Simulation summary

## (11-20) InGa4NAs4 surface (R3m), 7.8 Å thick
HSE06 results
valence band maximum below the vacuum level: 5.53 eV

## (010) Ag2CdGeSeTe3 surface (Cm), 4.4 Å thick
r2SCAN results
valence band maximum below the vacuum level: 5.44 eV

## (010) Bi4S5Se surface (C2/m), 6.1 Å thick
MS1 results
valence band maximum below the vacuum level: 5.37 eV

## (311) Si surface, 6.6 Å layer with hydrogen surface passivation
r2SCAN results
valence band maximum below the vacuum level: 5.39 eV

## Fr5HF4 (I4/m), (100) surface, 9.7 Å film
TASK results
valence band maximum below the vacuum level: 2.78 eV

## In2Ga2S3Se, sheet
LDA results
remark: doubtful
valence band maximum below the vacuum level: 6.40 eV

## (001) LuNbO4 surface (C2/m), 6.7 Å thick
r2SCAN results
valence band maximum below the vacuum level: 7.53 eV

## Hf2Ti2SnS10, sheet
WC results
valence band maximum below the vacuum level: 6.35 eV

## (001) CsAuSe3 surface (C2/c), 10.6 Å thick
PBEsol results
valence band maximum below the vacuum level: 4.88 eV

## PtPd2Te3Se3 (R3), sheet, thickness 1 layer
HSE06+D3(BJ) results
remark: doubtful: this k-mesh is coarse for a metal
valence band maximum below the vacuum level: 4.95 eV

## AcBr2I (Cmcm), (010) surface, 12.2 Å film
PBEsol results
valence band maximum below the vacuum level: 6.39 eV

## (100) K3H2F surface (Immm), 9.7 Å thick
PBEsol results
valence band maximum below the vacuum level: 3.49 eV

## (100) InAl4P5 surface (I-4), 13.1 Å thick
HISS results
valence band maximum below the vacuum level: 5.65 eV

## PtOF2, Se substituting for F (2-fold site) in a sheet, 1 in 16
N12-SX results
remark: doubtful
valence band maximum below the vacuum level: 8.57 eV

## (100) KBH4 surface (P4_2/nmc), 9.3 Å thick
r2SCAN results
valence band maximum below the vacuum level: 6.78 eV

## ScOBr, sheet
HSE12 results
valence band maximum below the vacuum level: 8.33 eV

## Sr2CaI6 (C2/m), sheet, 2L
HISS results
valence band maximum below the vacuum level: 7.81 eV

## (100) KNa2VO4 surface (I-42m), 14.3 Å thick
r2SCAN+rVV10 results
valence band maximum below the vacuum level: 6.52 eV

## Pb2SnSeTe2 (P3m1), (11-20) surface, 8.9 Å film
optB86b-vdW results
valence band maximum below the vacuum level: 4.74 eV

## Sb2S3, sheet
PBEsol results
valence band maximum below the vacuum level: 5.37 eV

## Sn3TeSe8 (R-3m), sheet, thickness 1 layer
r2SCAN+D3(BJ) results
valence band maximum below the vacuum level: 5.75 eV

## CdZnO2 (Pna21), (100) surface, 14.7 Å film
vdW-DF-cx results
valence band maximum below the vacuum level: 5.48 eV

## Al2BAs3 (I-4m2), (100) surface, 3.8 Å film
N12-SX results
valence band maximum below the vacuum level: 5.35 eV

## SnGe3 (Imm2), (010) surface, 13.7 Å film, hydrogen-capped
HSE06 results
valence band maximum below the vacuum level: 4.45 eV

## GaAlSe3, Ge substituting for Ga in a sheet, 1 in 6
WC results
remark: doubtful
valence band maximum below the vacuum level: 5.02 eV

## (11-20) Ga2Al2NP3 surface (R3m), 9.2 Å thick
PBEsol results
valence band maximum below the vacuum level: 5.37 eV

## H3OBr (R3m), sheet, thickness 1 layer
HSE06+D3 results
remark: doubtful
valence band maximum below the vacuum level: 8.55 eV

## ReSTe (P-1), sheet, 3L
HSEsol results
valence band maximum below the vacuum level: 5.46 eV

## (10-10) CsVI3 surface (P6_3/mmc), 6.9 Å thick
mBEEF results
remark: not the ground state
valence band maximum below the vacuum level: 4.17 eV

## RhTeBr (P3m1), sheet, 2L
r2SCAN+D3(BJ) results
remark: doubtful
valence band maximum below the vacuum level: 4.72 eV

## (100) Cd4HgS4Se surface (Imm2), 8.3 Å thick
optB88-vdW results
valence band maximum below the vacuum level: 5.88 eV

## Pb3CdSSe3 (Imm2), sheet, 1 layer
HLE17 results
remark: doubtful
valence band maximum below the vacuum level: 5.76 eV